DFT results

compound, symmetry, system, method, remark, result
"amorphous multicomponent oxide with In, Ga and Zn cations in a mole ratio of 5:1:6", -, "O atom (bonded to 2 In and 2 Zn at 1.93 to 2.25 Å), pristine structure from quench run 1", LAK on r2SCAN geometries, such values missed their lab check; a learned potential made the glass, quadrupole coupling C_Q of ¹⁷O 1.99 MHz
wurtzite AlN, -, "aluminum-site vacancy (V_{Al}), total magnetic moment 2 μB for q = -1 and 1 μB for q = -2", HISS, -, mass-weighted displacement ΔQ between the charge states (-1/-2) 1.25 amu^½ Å; largest displacement of an atom between the charge states (-1/-2) 0.12 Å
gas-phase dissociative ionization e⁻ + ZrCp2Cl → ZrCp2 + Cl⁺ + 2 e⁻, -, -, ωB97M-V//ωB97X-D3(BJ), not checked against measurements, thermochemical threshold energy at 0 K 18.26 eV
bare Mo(110), -, "reaction Mo(NtBu)2(NMe2)2 → Mo(NtBu)2(NMe2)* + NMe2* (Mo(NtBu)2(NMe2)2 = bis(tert-butylimido)bis(dimethylamido)molybdenum) at a full inhibitor layer of ethanol (bound by EtOH → C2H5O* + ½ H2; 5.9 per nm²), 1.54 nm² cell", optB88-vdW//r2SCAN+rVV10, "not checked against measurements; a product has no bond to the surface, and might desorb; the inhibitors move aside, over an unknown barrier", reaction energy (from the separated reactants to the adsorbed products) 0.64 eV
gaseous GeMe2(OH)2, -, name: dihydroxydimethylgermane, B2GP-PLYP-D3(BJ)//ωB97X-D3(BJ), not checked against measurements, vertical ionization energy 10.52 eV; adiabatic ionization energy 9.53 eV
alpha-GaN, -, "fluorine interstitial (F_{i}), charge +1, atom: Ga with 4 N at 1.88 to 2.44 Å and 1 F at 1.92 Å, 1.9 Å from the defect", HSE06 ΔSCF on r2SCAN geometries, "such values missed their lab check, which had only other elements", core-level Ga 2p binding-energy shift (relative to the perfect crystal) 0.94 eV
gaseous MgI(OH), -, name: hydroxoiodomagnesium, ωB97M-V//ωB97X-D3(BJ), -, I 5p share of the orbital emptied by vertical ionization 98 %; root-mean-square radius of the orbital emptied by vertical ionization 1.5 Å
the reaction CH2C* → CHC* + H* on Ni/Si-terminated NiSi(111), -, -, harmonic transition-state theory on optB88-vdW//rev-vdW-DF2, the same calculation in rev-vdW-DF2 missed its lab check on barriers, "log10 of the forward rate constant in s⁻¹ (200 °C) -1.7; log10 of the forward rate constant in s⁻¹ (300 °C) 1.0; log10 of the forward rate constant in s⁻¹ (400 °C) 2.9; log10 of the backward rate constant in s⁻¹ (300 °C, per site at unit coverages) 4.4"
amorphous In-Ga-Zn oxide (In:Ga:Zn = 1:3:2), -, "Ga atom (bonded to 4 O; 3.70 Å from the defect) at an O vacancy holding one H (charge +1; as H on metal; the missing O was bonded to 2 In, 1 Ga and 1 Zn; nearest metals Ga at 1.7 Å, In at 2.1 Å, In at 2.6 Å, Zn at 2.6 Å and Ga at 3.7 Å)", DFT-r2SCAN, "not checked against measurements; a learned potential made the glass; without the cell's charged background, about 0.2 eV higher per unit of positive charge; with the core hole its sign may differ", initial-state Ga 1s binding-energy shift (relative to its element's mean in the defect-free film) 0.44 eV; initial-state Ga 1s binding-energy shift (relative to the same atom without the defect) 0.10 eV
"e + CF3OCHF2 → F + CHF2OCF2+ + 2e (dissociative ionization, gas phase)", -, parent molecule: difluoromethyl trifluoromethyl ether, PBE0-D3(BJ)//ωB97X-D3(BJ), -, thermochemical threshold energy at 0 K 13.12 eV
conversion of adsorbed MoO2(NH)Cl to adsorbed MoO2(HCl)N on Mo/N-terminated β-Mo2N(001), -, -, harmonic transition-state theory on optB88-vdW//rev-vdW-DF2, the same calculation in rev-vdW-DF2 missed its lab check on barriers, log10 of the backward rate constant in s⁻¹ (300 °C) 11.8
the gas-phase dissociative ionization e⁻ + Rh(acac)(C4H6) → Rh(C4H6) + acac⁺ (rearranged) + 2 e⁻, -, "acac: acetylacetonato, ligand: butadiene", ωB97M-V//ωB97X-D3(BJ), not checked against measurements, thermochemical threshold energy at 0 K 12.51 eV
β-Si3N4(0001) with 6.0 NH2 and 6.0 NH per nm², -, "C atom (in C5HF6O2, which has no bond to the surface; bonded to O and 2 C; one of 2 alike) of reacted hexafluoroacetylacetone (enol) (split into C5HF6O2 (with no bond to the surface) and H (on N)), coverage 0.67 per nm²", r2SCAN ΔSCF on r2SCAN+rVV10 geometries, "not checked against measurements; other products may be lower; less sure, as electrons probably drifted into a level that the hole pulls down", "core-level C 1s binding-energy shift (relative to C bonded to O and 2 C in gaseous Hhfac, 1.23, 1.43 and 1.54 Å from its heavy neighbours) -3.46 eV; final-state (screening) part of the C 1s shift (relative to C bonded to O and 2 C in gaseous Hhfac, 1.23, 1.43 and 1.54 Å from its heavy neighbours) -1.07 eV"
ZnGaInO4, P2/m, "tin-nitrogen pair (Sn_{Ga}–N_{O}), Ga and Zn ordered in rows, charge +1, spin 1/2, on the O site with 2 Ga and 2 Zn at a mean 2.03 Å, about C1 symmetry, nucleus: Zn with 4 O at 1.93 to 2.04 Å, 2.52 Å from the atom with the most spin", PBEsol on HSE06 geometries, -, net spin on the atom (in its Voronoi cell) 0.030 electrons
"CoSi2(111) without adsorbates, its outer trilayer consisting of one Co plane between two Si planes", -, "Cl atom (bonded to B, and to Si of the surface; one of 3 alike) of intact adsorbed BCl3, adsorbed at an areal density of 0.91/nm²", RPBE ΔSCF on r2SCAN+rVV10 geometries, "not checked against measurements; at best metastable, as a reacted form is lower", "core-level Cl 2p3/2 binding-energy shift (relative to Cl bonded to B in gaseous BCl3, after adding the adsorbate-free surface's work function) -2.34 eV"
CH2CCC adsorbate on a Sc/Si-terminated ScSi(010) slab (bulk axes c < a < b), -, -, rev-vdW-DF2, -, shortest bond from adsorbate C to surface Si 1.94 Å; shortest bond from adsorbate C to surface Sc 2.21 Å; longest C-C bond length within the adsorbate 1.43 Å; C-H bond length within the adsorbate 1.10 Å
monoclinic HfO2, -, "vacancy-niobium pair (V_{Hf}–Nb_{Hf}), in the lowest-energy configuration along its migration path", DFT-r2SCAN, a rival form or path lies close; not checked against measurements, "relaxation volume (charge -3, Fermi level at the valence band top) 5.5 Å³; relaxation volume (charge -3, Fermi level at the conduction band bottom) 2.9 Å³"
TaSi2, P6_222, "Ta lattice sites left vacant at random, 12.2 defects per 100 lattice sites, i.e. 37% of the Ta sublattice", r2SCAN on PBEsol geometries, -, rough share of the projected density of states at the Fermi level (on Ta) 66 %; rough share of the projected density of states at the Fermi level (on Si) 34 %
B20 CoSi, P213, Al on Co's site, RPBE, not checked against measurements, lowest principal value of the elastic dipole (positive if it expands the crystal) 8.2 eV; middle principal value of the elastic dipole (positive if it expands the crystal) 8.2 eV; highest principal value of the elastic dipole (positive if it expands the crystal) 11.5 eV
WO2Br2* dissociation to WO2Br* + Br* at the (110) surface of tungsten, -, -, harmonic transition-state theory on rev-vdW-DF2, this method missed its lab check on barriers, "log10 of the backward rate constant in s⁻¹ (300 °C, per site at unit coverages) 7.4; log10 of the reaction probability per collision from the gas (300 °C) 0.0"
wurtzite ZnO, P63mc, "Pb on Zn's site, in the growth that favours it most, with chemical potentials relative to the elements of 0 eV for Pb and -0.79 eV for Zn", r2SCAN with HSE06 band edges, not checked against measurements, formation energy with Fermi level at valence band top (charge +2) -1.24 eV; formation energy with Fermi level at valence band top (charge +1) -0.25 eV; formation energy with Fermi level at valence band top (charge 0) 1.23 eV; formation energy with Fermi level in mid gap 1.03 eV
α-quartz SiO2, P3221, "B on Si's site next to interstitial H, charge -1, spin 1/2, about C1 symmetry, nucleus: O with 1 B at 1.47 Å and 1 Si at 1.58 Å, 2.35 Å from the atom with the most spin", DFT-HSE06, this charge is never the stable one, isotropic ¹⁷O hyperfine coupling a -6.54 MHz; axial ¹⁷O hyperfine coupling b (A∥ = a + 2b) -6.24 MHz; quadrupole coupling eQVzz/h of ¹⁷O -6.27 MHz; field-gradient asymmetry η 0.17; net spin on the atom (in its Voronoi cell) 0.031 electrons; net s spin on the atom (in its PAW sphere) 0.001 electrons
gas-phase ion-pair formation e⁻ + BMe2(NEtMe) → BMe2⁻ + NEtMe⁺ (rearranged) + e⁻, -, -, B2GP-PLYP-D3(BJ)//ωB97X-D3(BJ), not checked against measurements, thermochemical threshold energy at 0 K 10.42 eV
bare Ru(0001), -, "reaction Ru(C6H6)(chd) → C12H13Ru* + H* (by C-H scission; Ru(C6H6)(chd) = (benzene)(1,3-cyclohexadiene)ruthenium) at a full inhibitor layer of aniline (bound by aniline → C6H6N* + ½ H2; 1.9 per nm²), less one molecule per cell,, 1.57 nm² cell", r2SCAN+rVV10, an unconfirmed saddle, Bader charge of the reacting Ru atom at the transition state 0.09 e; Bader charge of the reacting C atom at the transition state -0.29 e; Bader charge of the reacting H atom at the transition state -0.04 e
the gas-phase dissociative electron attachment e⁻ + AlMeCl → AlCl + CH3⁻, -, -, B2GP-PLYP-D3(BJ)//ωB97X-D3(BJ), not checked against measurements, thermochemical threshold energy at 0 K 1.48 eV
the aqueous cleavage of the Si-O bond of SiF3-OB(OH)3⁻ (a cluster model of borosilicate glass) by HF, -, "3 further explicit waters, etchant at 1 mol/L, associative path", B3LYP-D4/C-PCM, this method missed its lab check, Gibbs energy rise at 25 °C (between the two points that set ωB97M-V's barrier) 29.1 kJ/mol
SiH2Br2* dissociation to SiHBr2* + H* over the hexagonal MoSi2(10-11) surface with Si termination, -, -, rev-vdW-DF2, not checked against measurements; the surface itself rearranges, reaction energy (each species adsorbed separately) -0.95 eV
perovskite-phase SrTiO3 with Ba occupying 4 of the Sr sites in 8 formula units, -, "one quasi-random cell, stress-free, space group Cc, pseudocubic axes a ≤ b ≤ c, single domain at 0 K and fixed strain", r2SCAN+rVV10 with PBEsol's Born charges and ε∞, "this method missed its lab check; functionals disagree over twofold along one direction; the cell is polar, so this may be a frozen ferroelectric's response; omits the quantum motion that keeps real SrTiO3 non-polar", lowest principal static permittivity 59.8; middle principal static permittivity 125; highest principal static permittivity 146
CsCl-type OsSi, -, "no grain boundaries, completely diffuse surface scattering, orientation average", PBEsol + a Boltzmann size-effect model, not checked against measurements; its bulk resistivity comes from a calculation that missed its lab check, square-wire resistivity at 295 K (5 nm wide) 36.3 μΩ cm; square-wire resistivity at 295 K (10 nm wide) 20.6 μΩ cm; square-wire resistivity at 295 K (20 nm wide) 12.5 μΩ cm; square-wire resistivity at 295 K (50 nm wide) 7.52 μΩ cm
TaRhGe, Pnma, "r2SCAN structure, axes b < a < c", r2SCAN + Boltzmann transport with a constant relaxation time, this method missed its lab check on Hall coefficients for a constant mean free path; the mean Hall coefficient's sign depends on the scattering that is assumed, ordinary weak-field Hall coefficient at 295 K (negative if electron-like) (field along a) -8.25 ×10⁻¹⁰ m³/C; ordinary weak-field Hall coefficient at 295 K (negative if electron-like) (field along b) -2.63 ×10⁻¹⁰ m³/C; ordinary weak-field Hall coefficient at 295 K (negative if electron-like) (field along c) -38.1 ×10⁻¹⁰ m³/C; ordinary weak-field Hall coefficient at 295 K (negative if electron-like) (averaged over directions) -16.3 ×10⁻¹⁰ m³/C
a single Cu adatom on Cu(110), -, -, r2SCAN+rVV10, this method missed its lab check on metal adatoms, adsorption energy from the free atom (negative if bound) -3.739 eV
amorphous Al2O3 on amorphous In3GaZn2O8, -, Zn atom (bonded to 3 O at 1.88 to 2.21 Å and 1 N at 1.98 Å; bonded to the added N; 0.2 Å into the amorphous In3GaZn2O8 from the interface) at an O vacancy with added NH (charge 0; 1.1 Å into the amorphous In3GaZn2O8 from the interface) in a stack, PBEsol ΔSCF on HSE06 geometries, atoms' shifts narrowly missed their lab check; one small model of the interface, core-level Zn 2p binding-energy shift (relative to the same atom without the defect) -0.29 eV; initial-state part of the Zn 2p shift (relative to the same atom without the defect) -0.20 eV; final-state (screening) part of the Zn 2p shift (relative to the same atom without the defect) -0.09 eV